Q: What does GGA-PBEsol give for Ga2AlP2Sb (Imm2) (remark: without LO-TO splitting)?
A: The highest-frequency Γ mode without LO–TO splitting is 407 cm⁻¹.